Task: estimate the PBEsol result for Cu2AgAl in P-3m1.
Answer: formation energy from the elements -0.02 eV per atom

Task: estimate the LDA result for TiHf3O8 in Amm2.
Answer: formation energy from the elements -3.80 eV per atom

Task: estimate the PBEsol result for RuSi in Fm-3m.
Answer: formation energy from the elements 0.01 eV per atom
As measured, RuSi (phase not stated) has a formation enthalpy of -0.347 eV/atom (298 K).

Q: What does PBE give for Sc4InAl2N7 in R3m?
A: The formation energy from the elements is -1.31 eV per atom.